Simulation summary

MgO (space group Fm-3m), Sn on Mg's site, charge 0, atom: O with 5 Mg at 1.97 to 2.15 Å and 1 Sn at 2.31 Å, 2.3 Å from the defect by r2SCAN ΔSCF (remark: such values missed their lab check) => ΔE$_{B}$(O 1s) relative to the perfect crystal -0.59 eV, O 1s BE shift due to initial-state effects, relative to the perfect lattice -0.01 eV, final-state contribution to the O 1s core-level shift relative to the perfect crystal -0.58 eV
In-Ga-Zn oxide (amorphous, 10:1:1 metal atomic ratio), O atom (neighbours Zn at 1.96 Å (which has 5 O), In at 2.11 Å (6 O), In at 2.13 Å (3 O); 3.06 Å from the defect) at an O vacancy holding one H (charge -1; as H on metal; the missing O was bonded to 3 In and 1 Zn; nearest metals In at 1.7 Å, In at 2.0 Å, In at 2.3 Å, In at 3.5 Å and In at 3.9 Å) by HSE06 ΔSCF on r2SCAN geometries (remark: not checked against measurements; a learned potential made the glass; it may ionize in a larger cell; metals trap two of the electrons, and in HSE06 such forms are almost never as stable as charge +1; without the cell's charged background, about 0.2 eV higher per unit of positive charge) => core-electron binding energy shift ΔCEBE of O 1s from the O mean in the defect-free film -0.39 eV
In-Ga-Zn oxide (amorphous, 4:2:3 metal atomic ratio), O atom (neighbours Zn at 1.94 Å (which has 5 O), In at 2.08 Å (6 O), In at 2.13 Å (4 O); 2.72 Å from the defect) at an O vacancy holding one H (charge -1; as H on metal; the missing O was bonded to 2 In and 2 Zn; nearest metals In at 2.1 Å, Zn at 2.2 Å, Zn at 2.3 Å, In at 2.4 Å and In at 2.8 Å) by r2SCAN ΔSCF (remark: not checked against measurements; a learned potential made the glass; it may ionize in a larger cell; metals trap two of the electrons, and in HSE06 such forms are almost never as stable as charge +1; without the cell's charged background, about 0.2 eV higher per unit of positive charge) => core-electron binding energy shift ΔCEBE of O 1s from the O mean in the defect-free film -1.16 eV
amorphous In-Zn-O with In:Zn = 1:5, O atom (of those within 4 Å) whose 1s level changes most at an O vacancy (charge +2) by HSE06 ΔSCF on r2SCAN geometries (remark: not checked against measurements; a learned potential made the glass; without the cell's charged background, about 0.2 eV higher per unit of positive charge; some sites include a lasting rearrangement of the glass) => O 1s BE shift vs. the defect-free film's O mean (average of 8 sites) 0.10 eV, E$_{b}$(O 1s, lowest of 8 sites) − E$_{b}$(O 1s, defect-free film mean) -0.68 eV, O 1s binding energy minus its mean over O atoms in the defect-free film, highest of 8 sites 0.74 eV, O 1s core-level binding energy shift relative to the O average in the defect-free film, averaged over the 3 sites bonded to 1 In and 3 Zn 0.26 eV, mean O 1s core-level binding-energy shift over the 4 sites bonded to 4 Zn (relative to the O mean in the defect-free film) 0.17 eV